First-principles data

trigonal Ni$_{26}$Rh$_{2}$Pd$_{6}$Pt$_{43}$Zn (P3) | r²SCAN (remark: the magnetic order is undecided) | maximum atomic magnetic moment μ$_{max}$: 1.18 Bohr magnetons | μ_0M_s: 0.01 T | spin polarization ratio at the Fermi energy (absolute value): 1 % | energy gain of the FM state over the most stable alternative spin configuration: -40 meV per magnetic atom
Ruddlesden-Popper Sr$_{2}$HfO$_{4}$ | r²SCAN | shear elastic modulus: 77 GPa | modulus of elasticity: 195 GPa
hexagonal LiSrAl$_{2}$N$_{3}$ (P6$_{3}$/mmc) | r²SCAN | ρ: 3.84 g/cm³ | formation energy ΔE$_{cp}$ relative to the most competing phases: 246 meV atom⁻¹ | E$_{coh}$ per atom: 4.60 eV/atom
K7La5H2O10 (P-3m1) | r²SCAN | ΔE$_{f}$: -2.43 eV/atom
rhombohedral Hf$_{8}$Tl$_{2}$C$_{7}$(0001) surface (R$\bar{3}$m) | r2SCAN+rVV10 | WF: 4.50 eV
Ruddlesden-Popper rubidium tetrachlorocadmate(211) surface | r2SCAN+rVV10 | surface energy per unit area: 0.29 J m⁻²
AlF3 (Cmcm) | r²SCAN | ΔE$_{f}$: -3.86 eV/atom; vs experiment: AlF3 (R-3c): formation enthalpy = -1505 kJ/mol (298 K)
orthorhombic LiGeO$_{2}$F (Pnma) | r2SCAN+rVV10 | ρ: 4.78 g/cm³ | E$_{coh}$ per atom: 4.79 eV/atom